Within DFT-r2SCAN, a Zn atom (bonded to 4 O; 2.77 Å from the defect) at interstitial H (charge +1; as a hydroxyl; nearest metals In at 2.4 Å, In at 2.6 Å, Zn at 2.8 Å, Zn at 2.8 Å and Ga at 2.8 Å) in a-InGaZnO₄ cooled at a rate of 270 × 10¹² K/s (remark: such values missed their lab check; a learned potential made the glass) is found to have a ⁶⁷Zn quadrupolar coupling constant C_Q of -27.3 MHz and an electric-field-gradient (EFG) asymmetry η of 0.52.